Computed values

rVV10 gives H2 O2 U1 (No. 166) an elastic stiffness coefficient c33 of 25.68 GPa, an elastic stiffness coefficient c44 of 9.03 GPa, a Poisson's ratio (Hill) of 0.249, a speed of sound (longitudinal, polycrystalline) of 3.006 km s⁻¹, a transverse acoustic velocity v_T in polycrystalline form of 1.737 km s⁻¹ and a Debye temperature from elastic constants of 233.5 K. PBEsol predicts that CuGaCl4 (I-4) has an elastic stiffness coefficient c33 of 22.00 GPa, an elastic stiffness coefficient c44 of 10.62 GPa, a speed of sound (longitudinal, polycrystalline) of 2.360 km s⁻¹, a transverse acoustic velocity v_T in polycrystalline form of 1.452 km s⁻¹ and a Debye temperature from elastic constants of 163.5 K.